{"formula": "SrCuO₂", "sg": "Cmcm", "xc": "r²SCAN", "ΔE_f [eV/atom]": -1.80}